First-principles data

## TiRh2Cu (space group P4/mmm)
DFT-PBEsol results
elastic Debye temperature: 439.8 K

## Al2GaP2Sb (space group I-4m2, no. 119)
TM results
energy of formation: -0.25 eV per atom

## HHgOF (space group Pnma)
TPSS results
hole mass (harmonic mean over directions): 1.453 m_e

## RhTa5 (space group C2/m, no. 12)
DFT-PBEsol results
bulk modulus: 227 GPa